* Cs3Ga2AsSe3 (space group Pnma): HSE06 calculated smallest direct gap 2.30 eV, calculated band gap in the presence of spin-orbit coupling 2.30 eV